Within optB88-vdW//rev-vdW-DF2, HI* → H* + I* on CH3-precovered Ru(0001) (6.9 CH3/nm²) (1.02 nm² of surface per periodic cell) (remark: the same calculation in rev-vdW-DF2 missed its lab check on clean surfaces' barriers; the saddle has no imaginary mode on a rigid slab; the saddle is mainly another motion than the bond's breaking) is found to have an activation barrier relative to the adsorbed reactant of 0.16 eV and a reverse activation energy relative to the separately adsorbed products of 2.27 eV. the reaction Ti(N(CH3)2)2Cl2* → Ti(CH3NCH2)(N(CH3)2)Cl2* + H* on Si-terminated C54-TiSi2(111) precovered with 8.8 Si per nm² (1.36 nm² of surface per periodic cell) was studied in RPBE//rev-vdW-DF2 (remark: the reactant is unbound in this method, so this means little), where its activation barrier relative to the adsorbed reactant equals 0.72 eV. the reaction Al(CH3CH(CH2)CH3)3* → Al(CH3CH(CH2)CH3)2* + CH3CH(CH2)CH3* on Al/Sc-terminated Al3Sc(111) precovered with 2.0 Me-amd per nm² (2.03 nm² cell, Me-amd: N,N'-dimethylacetamidinate) was studied in rev-vdW-DF2 (remark: this method missed its lab check on clean surfaces' barriers; the layer rearranges into a higher form than its reference, and a lower one may exist), where its activation barrier relative to the adsorbed reactant equals 0.48 eV, its transition-state energy relative to the gas-phase reactant equals -0.23 eV and its ETS(covered) − ETS(clean), both relative to the gas phase equals 1.08 eV. the decomposition of surface-bound Al(CH3)F2 to surface-bound AlF2 and CH3 on aluminum-terminated NiAl(100) was studied in r2SCAN+rVV10//rev-vdW-DF2 (remark: the same calculation in rev-vdW-DF2 missed its lab check), where its activation barrier relative to the adsorbed reactant equals 0.67 eV and its transition-state energy relative to the gas-phase reactant equals -2.23 eV. Within rev-vdW-DF2, Rh(CH2CHCH2)3* → Rh(CH2CHCH2)2(CH2CHCH)* + H* on Rh(111) precovered with 5.1 O/nm² (1.57 nm² of surface per periodic cell) (remark: this method missed its lab check on clean surfaces' barriers; an adsorbed state may be short-lived) is found to have an activation barrier relative to the adsorbed reactant of 0.78 eV. Within rev-vdW-DF2, the surface reaction HCOOH_ads → COOH_ads + H_ads on Mo(110) with 3.6 × 10¹⁴ cm⁻² of preadsorbed PF3 (1.12 nm² of surface per periodic cell) (remark: this method missed its lab check on clean surfaces' barriers) is found to have an activation barrier relative to the adsorbed reactant of 0.43 eV, a reverse activation energy relative to the separately adsorbed products of 0.88 eV and an ETS(covered) − ETS(clean), both relative to the gas phase of -0.14 eV. Within RPBE//rev-vdW-DF2, cyclo[C(CH3)(SiI3)CHCHCHCH](ads) → MeCp(ads) + SiI3(ads) on HfSi(210) with Si termination (b < c < a setting) (remark: an adsorbate has partly split; it probably has a faster way to split; further bonds break past the saddle) is found to have an activation barrier relative to the adsorbed reactant of 0.24 eV. the reaction CH2CNH* → CH2CN* + H* on Ni/Si-terminated NiSi(010) (axes b < a < c) was studied in optB88-vdW//rev-vdW-DF2 (remark: the same calculation in rev-vdW-DF2 missed its lab check), where its activation barrier relative to the adsorbed reactant equals 1.39 eV and its transition-state energy relative to the gas-phase reactant equals -1.42 eV. Within rev-vdW-DF2, the reaction CNH2* → NH2* + C* on Al/Cu-terminated θ-CuAl2(101) (remark: this method missed its lab check) is found to have an activation barrier relative to the adsorbed reactant of 0.78 eV. the reaction IrCl3* → IrCl2* + Cl* on Si-terminated IrSi(011) (axes b < a < c) precovered with 8.3 I per nm² (1.57 nm² cell) was studied in rev-vdW-DF2 (remark: this method missed its lab check on clean surfaces' barriers; the layer rearranges into a higher form than its reference, and a lower one may exist; it may split as it lands; only an estimate, as no saddle converged), where its activation barrier relative to the adsorbed reactant equals 0.22 eV. Within r2SCAN+rVV10//rev-vdW-DF2, the surface reaction CNH2_ads → CNH_ads + H_ads on tetragonal MoSi2(110) terminated by both Mo and Si atoms (remark: the same calculation in rev-vdW-DF2 missed its lab check) is found to have an activation barrier relative to the adsorbed reactant of 1.46 eV. Within rev-vdW-DF2, the reaction Al(N(CH3)2)Br2* → Al(N(CH3)2)Br* + Br* on Al-terminated D023-ZrAl3(110) (remark: this method missed its lab check) is found to have an activation barrier relative to the adsorbed reactant of 0.07 eV and a transition-state energy relative to the gas-phase reactant of -2.70 eV. the reaction Mo(CO)* → Mo* + CO* on Mo/N-terminated β-Mo2N(001) was studied in r2SCAN+rVV10//rev-vdW-DF2 (remark: the same calculation in rev-vdW-DF2 missed its lab check; an earlier saddle may be higher), where its activation barrier relative to the adsorbed reactant equals 0.42 eV. the reaction Ni(tmeda)* → Ni* + tmeda* on Si-terminated NiSi2(111) precovered with 15.6 Ni per nm² (1.15 nm² cell, tmeda: tetramethylethylenediamine) was studied in RPBE//rev-vdW-DF2 (remark: the barrier may be too high, as the path starts above the reactants' lowest state; the saddle has no imaginary mode on a rigid slab; the program warned about an electronic state), where its activation barrier relative to the adsorbed reactant equals 0.95 eV, its reverse activation energy relative to the separately adsorbed products equals 0.85 eV and its ETS(covered) − ETS(clean), both relative to the gas phase equals 1.13 eV. SiH3Cl* → SiH3* + Cl* on F-precovered, Si-terminated NbSi2(10-12) (16.3 F/nm²) (1.53 nm² of surface per periodic cell) was studied in optB88-vdW//rev-vdW-DF2 (remark: the same calculation in rev-vdW-DF2 missed its lab check on clean surfaces' barriers; the surface itself rearranges; an adsorbed state may be short-lived; it may split as it lands; the layer has a lower arrangement that the search missed; the barrier may be too high, as the path starts above the reactants' lowest state; the saddle has no imaginary mode on a rigid slab; the layer rearranges into a higher form than its reference, and a lower one may exist; may include a further rebuilding of the surface), where its activation barrier relative to the adsorbed reactant equals 3.57 eV. Within RPBE//rev-vdW-DF2, the reaction Ti(CH3)Cl3* → TiCl3* + CH3* on Al-terminated γ-TiAl(110) precovered with 17.5 Al per nm² (1.37 nm² of surface per periodic cell) (remark: the path may rise further; only an estimate, as no saddle converged; the reactant is unbound in this method, so this means little) is found to have an activation barrier relative to the adsorbed reactant of 0.15 eV. Within rev-vdW-DF2, the reaction Cu(CH3NC(CH3)NCH2)* → Cu* + CH3NC(CH3)NCH2* on Al/Cu-terminated η2-CuAl(001) (axes b < c < a) (remark: this method missed its lab check) is found to have an activation barrier relative to the adsorbed reactant of 0.64 eV. Within rev-vdW-DF2, the reaction RuCl2(CO)3* → RuCl2(CO)2* + CO* on Ru/Si-terminated CsCl-type RuSi(110) precovered with 6.2 CH3 per nm² (0.97 nm² of surface per periodic cell) (remark: this method missed its lab check on clean surfaces' barriers; the surface itself rearranges; the layer rearranges into a higher form than its reference, and a lower one may exist; an adsorbed state may be short-lived) is found to have an activation barrier relative to the adsorbed reactant of 0.65 eV. the reaction CH3NH2* → CH3* + NH2* on Si/Ti-terminated Ti5Si3(0001) was studied in optB88-vdW//rev-vdW-DF2 (remark: the same calculation in rev-vdW-DF2 missed its lab check; the program warned about an electronic state), where its activation barrier relative to the adsorbed reactant equals 1.24 eV and its transition-state energy relative to the gas-phase reactant equals -0.20 eV. the dissociation of adsorbed CH3OH into adsorbed CH3O and H on Ir(111) with 1.9 preadsorbed Cp ligands per nm² (1.61 nm² of surface per periodic cell) was studied in optB88-vdW//rev-vdW-DF2 (remark: the same calculation in rev-vdW-DF2 missed its lab check on clean surfaces' barriers; the layer has a lower arrangement that the search missed), where its activation barrier relative to the adsorbed reactant equals 0.67 eV and its reverse activation energy relative to the separately adsorbed products equals 0.70 eV. Within r2SCAN+rVV10//rev-vdW-DF2, decomposition of adsorbed Hf(NH3)Br3 to adsorbed HfBr3 and adsorbed NH3 on Hf/N-terminated HfN(100) (remark: the same calculation in rev-vdW-DF2 missed its lab check) is found to have an activation barrier relative to the adsorbed reactant of 0.71 eV. SiHCl3* scission to SiCl3* + H* over Ni-terminated δ-phase Ni2Si (100) (lattice axes b < a < c) carrying 5.7 preadsorbed CO per nm² (1.05 nm² of surface per periodic cell) was studied in RPBE//rev-vdW-DF2 (remark: the layer rearranges into a higher form than its reference, and a lower one may exist; it may split as it lands; the reactant is unbound in this method, so this means little), where its activation barrier relative to the adsorbed reactant equals 0.09 eV. the surface reaction CH3I_ads → CH3_ads + I_ads on single-crystal Pt(111) was studied in r2SCAN+rVV10//rev-vdW-DF2 (remark: the same calculation in rev-vdW-DF2 missed its lab check), where its activation barrier relative to the adsorbed reactant equals 0.56 eV and its transition-state energy relative to the gas-phase reactant equals -0.70 eV. Within RPBE//rev-vdW-DF2, the reaction SiH2Cl2* → SiHCl2* + H* on Si-terminated PtSi(011) (axes b < a < c) precovered with 4.4 PF3 per nm² (1.58 nm² cell) (remark: the layer has a lower arrangement that the search missed; the barrier may be too high, as the path starts above the reactants' lowest state; the layer rearranges into a higher form than its reference, and a lower one may exist; the search may have missed a lower arrangement of the layer) is found to have an activation barrier relative to the adsorbed reactant of 1.96 eV, a transition-state energy relative to the gas-phase reactant of 2.06 eV and an ETS(covered) − ETS(clean), both relative to the gas phase of 1.50 eV. the reaction Al(C2H5)(acac)* → Al(acac)* + C2H5* on Al-terminated Ni2Al3(10-11) (acac: acetylacetonate) was studied in r2SCAN+rVV10//rev-vdW-DF2 (remark: the same calculation in rev-vdW-DF2 missed its lab check; the saddle has no imaginary mode on a rigid slab), where its activation barrier relative to the adsorbed reactant equals 0.71 eV. Within RPBE//rev-vdW-DF2, the surface reaction PH3_ads → PH2_ads + H_ads on single-crystal Cu(111) is found to have an activation barrier relative to the adsorbed reactant of 0.75 eV and a transition-state energy relative to the gas-phase reactant of 0.49 eV. the reaction Al(CH3)2Cl* → Al(CH3)Cl* + CH3* on Al/Rh-terminated RhAl(110) precovered with 7.9 CH3 per nm² (1.01 nm² cell) was studied in RPBE//rev-vdW-DF2 (remark: the reactant is unbound in this method, so this means little), where its activation barrier relative to the adsorbed reactant equals 3.78 eV. Within rev-vdW-DF2, SiH2Cl2(ads) → SiH2Cl(ads) + Cl(ads) on Si-terminated Mo3Si(110), PF3-precovered at 3.7 nm⁻² (1.35 nm² of surface per periodic cell) (remark: this method missed its lab check on clean surfaces' barriers; the layer rearranges into a higher form than its reference, and a lower one may exist; an adsorbed state may be short-lived) is found to have an activation barrier relative to the adsorbed reactant of 0.39 eV. dissociation of adsorbed SiBr2 into SiBr* and Br* on Si-terminated Mo5Si3(110) was studied in RPBE//rev-vdW-DF2, where its activation barrier relative to the adsorbed reactant equals 0.63 eV and its transition-state energy relative to the gas-phase reactant equals -1.17 eV. Within RPBE//rev-vdW-DF2, the surface reaction Ta(NH2)(HI)I4* → Ta(NH2)I4* + HI* on the N termination of ε-phase TaN(10-11) (remark: further bonds break past the saddle) is found to have an activation barrier relative to the adsorbed reactant of 0.23 eV. Within r2SCAN+rVV10//rev-vdW-DF2, the reaction CH3CH2I* → CH2CH2I* + H* on Co(0001) (remark: the same calculation in rev-vdW-DF2 missed its lab check; the path may rise further; only an estimate, as no saddle converged; a reactant or product has no intact minimum; further bonds break past the saddle) is found to have an activation barrier relative to the adsorbed reactant of 0.28 eV and a transition-state energy relative to the gas-phase reactant of -0.92 eV. SiH2I2* dissociation to SiH2I* + I* on the (111) face of Si-terminated CoSi2 carrying 3.4 acetylacetonate per nm² (1.49 nm² cell, acac: acetylacetonate) was studied in RPBE//rev-vdW-DF2 (remark: the surface itself rearranges; the layer rearranges into a lower form than its reference; the layer has a lower arrangement that the search missed; counts from the reactant's rearranged layer; the top may be too high, as its layer is in a higher form than the reactant's; the barrier may be too low, as DFT didn't follow the whole path; a lower path may have been missed; the reactant is unbound in this method, so this means little), where its activation barrier relative to the adsorbed reactant equals 2.70 eV.